compound	system	method	remark	result
α-cristobalite SiO2(101) with 4.9 single silanols per nm²	C atom (in C7H11Ru; bonded to 2 H, C and Ru; one of 2 alike) of the adsorbed product of the step O-H* + Ru(EtCp)(dmpd) → O-Ru(dmpd)* + EtCpH (dmpd = 2,4-dimethylpentadienyl), coverage 0.61 per nm²	r2SCAN ΔSCF on r2SCAN+rVV10 geometries	not checked against measurements; the product may have lower forms	core-level C 1s binding-energy shift (relative to C bonded to 2 H, C and Ru in gaseous Ru(EtCp)(dmpd)) 0.65 eV; initial-state part of the C 1s shift (relative to C bonded to 2 H, C and Ru in gaseous Ru(EtCp)(dmpd)) 0.97 eV; final-state (screening) part of the C 1s shift (relative to C bonded to 2 H, C and Ru in gaseous Ru(EtCp)(dmpd)) -0.32 eV
bare Ru(0001)	surface Ru atom (bonded to 9 Ru, and to O of the adsorbate; 0.1 Å above the adsorbate-free surface's top heavy atom; one of 4 alike) beside reacted O2 (split into 2 × O (on Ru)), coverage 0.99 per nm²	r2SCAN+rVV10	other products may be lower	shortest bond length Ru-Ru 2.57 Å; longest bond length Ru-Ru 2.84 Å; bond length Ru-O (to the adsorbate) 1.98 Å
a-HfO$_2$ with an OH site density of 6.7 sites/nm²	reaction O-H* + Ru(EtCp)2 → O-Ru(EtCp)* + EtCpH (Ru(EtCp)2 = bis(ethylcyclopentadienyl)ruthenium) at a full inhibitor layer of butanethiol (bound by BuSH + OH* → C4H9S* + H2O; 3.3 per nm²), A = 1.19 nm², P = 10 Pa	transition-state theory on optB88-vdW//r2SCAN+rVV10	not checked against measurements; from a constrained structure, not a true saddle; one patch of a glass that a learned potential made; the separated products may be too high; with estimated vibrations	log10 of the net rate per site in s⁻¹, ignoring competing reactions (150 °C) -9.9; log10 of the net rate per site in s⁻¹, ignoring competing reactions (250 °C) -8.4; log10 of the net rate per site in s⁻¹, ignoring competing reactions (350 °C) -7.3
interstitial O at the coincidence interface of Al-terminated θ-CuAl2(001) with two sheets of graphene	one solute atom per 1.08 nm², matched at 3:20 surface cells, rotated by 15°, graphene strained by 3.5% and -0.4%	rev-vdW-DF2	not checked against measurements; an idealized interface, with no sites tried inside the graphene	segregation energy from an interstitial site in bulk CuAl2 (negative if bound) (most stable site) -0.41 eV
a-InGaZnO$_4$ (low density, 4.75 g/cc)	O atom (neighbours Zn at 1.79 Å (which has 3 O), In at 2.09 Å (5 O), In at 2.26 Å (5 O); 3.45 Å from the defect) at an O vacancy (charge +1; the missing O was bonded to 2 In and 1 Zn; nearest metals In at 2.0 Å, In at 2.5 Å, Zn at 2.7 Å, Ga at 3.3 Å and In at 3.6 Å)	LAK on r2SCAN geometries	a learned potential made the glass; this form is never the stable one in HSE06	net s spin on the atom (in its PAW sphere) 0.006 electrons; net p spin on the atom (in its PAW sphere) 0.089 electrons
an interstitial O2 molecule in amorphous Ga-Zn oxide (Ga:Zn = 1:2)	at a site beside a void where it rests at charge 0 as a triplet O2 molecule, with O bonded to no metal, and O bonded to no metal	DD-PBE0	a learned potential made the glass; not checked against measurements, and a related check on crystals missed; one site in one model	transition level below conduction band (0/-2) 1.24 eV; transition level below conduction band (0/-1) 1.18 eV; transition level below conduction band (-1/-2) 1.29 eV
β-silicon nitride	pair made of P at the Si position and C at the Si position, charge -3, C1 symmetry, atom: the defect's C, with 2 N, 1 P and 1 Si as neighbours	r2SCAN meta-GGA	the defect has a further local mode, which wasn't calculated; further local modes may be missing	on-site force constant (stiffest axis, with all other atoms held) 33.1 eV/Å²; on-site force constant (middle axis, with all other atoms held) 26.9 eV/Å²; on-site force constant (softest axis, with all other atoms held) 20.6 eV/Å²
thermally activated ALD of Al$_3$Ta on aluminum-terminated Al$_3$Ta(110) with TaI$_5$ in the first half-cycle and Al(CH$_3$CH(CH$_2$)CH$_3$)3 in the second	doses: 10 Pa for 2 s then 100 Pa for 10 s, with 5 s purges	a mean-field microkinetic model on optB88-vdW//rev-vdW-DF2 (worse than guessing on published processes)	this model missed its lab check; growth from the precursor alone may be false; saturation is unsure, as dense layers rebuild the surface; no growth of Al3Ta, with solid Al4C3 favoured; that may be false, as this functional puts deposition too far uphill; the co-reactant alone keeps depositing its own metal	net Al growth per cycle (100 °C) 0.00 atoms/nm²; net Ta growth per cycle (100 °C) 0.00 atoms/nm²
otherwise H-covered Si(110)	band of the umbrella of SiH3 bonded to Si (one mode per cell) at the reacting site before the step Si2H5* → SiH* + SiH4(g) (at two bonded surface atoms (Si-Si2H5 and Si-H)), 1.3 nm² cell	GGA-PBEsol	not checked against measurements; rough, from few k-points	infrared intensity (per cell, summed over both in-plane directions) 240 km/mol
single Ru adatom on the Cu(111) surface whose outermost layer is one-quarter Ag	-	r2SCAN+rVV10	this method missed its lab check on metal adatoms; the added element's arrangement is assumed	adsorption energy from the free atom (negative if bound) -3.688 eV
isolated neutral Ag–In atom pair	lowest-energy spin-unrestricted solution found	scalar-relativistic r2SCAN	-	net number of unpaired spins (0.35 Å apart) 4; net number of unpaired spins (0.4 Å apart) 2; net number of unpaired spins (0.45 Å apart) 0.00; net number of unpaired spins (0.5 Å apart) 6; net number of unpaired spins (0.7 Å apart) 2; net number of unpaired spins (0.8 Å apart) 2
reaction cyclo[C(CH2CH3)CH2CH2CHCH]* → EtCpH* + H* on Si-terminated NiSi2(111)	EtCpH: 1-ethylcyclopentadiene	RPBE//rev-vdW-DF2	the barrier may be too low, as DFT didn't follow the whole path	activation barrier from the adsorbed reactant 1.36 eV
Si dangling bond with mixed back-bonding (two O, one Si) near SiO$_2$-covered Si(001), model 2	0.9 Å into the amorphous SiO2 from interface 1, total charge 0, reaction: Si• + HCl → Si-Cl + H	r2SCAN meta-GGA	one path at one site in one model; a route with other bond changes is lower; not checked against measurements	energy of the transition state relative to the neutral dangling bond alone and HCl in the gas 0.48 eV
gas-phase DEA reaction SnOF + e⁻ → SnF + O⁻	-	PBE0-D3(BJ)//ωB97X-D3(BJ)	not checked against measurements	thermochemical threshold energy at 0 K 2.04 eV
amorphous multicomponent oxide with In, Ga and Zn cations in a mole ratio of 1:3:6	O atom (neighbours Ga at 1.78 Å (which has 4 O), Ga at 1.80 Å (4 O), Zn at 2.16 Å (5 O)), undefected host, quenched structure no. 2, broadening width 1 eV, energies corrected to reproduce the experimental peak in ZnO	LAK with a full core hole on r2SCAN geometries	such values missed their lab check; a learned potential made the glass	onset of the O K-edge absorption (where the cross-section reaches 0.25 Mb) 532.38 eV; centroid of the O K-edge absorption (over 528 to 548 eV) 539.13 eV; peak energy of the O K-edge absorption (1st of 4 peaks) 534.2 eV; peak energy of the O K-edge absorption (2nd of 4 peaks) 537.0 eV; peak energy of the O K-edge absorption (3rd of 4 peaks) 539.8 eV; peak energy of the O K-edge absorption (4th of 4 peaks) 546.3 eV
clean Mo(110)	MoCl5 adsorbed on a full inhibitor layer of acetylacetone (enol) (bound by Hacac → C5H7O2* + ½ H2; 3.3 per nm²), less one molecule per cell,, A = 1.54 nm², P = 10 Pa	transition-state theory on optB88-vdW//r2SCAN+rVV10	not checked against measurements; with estimated vibrations	log10 of the equilibrium fractional coverage by the intact molecule, ignoring reactions (400 °C) 0.0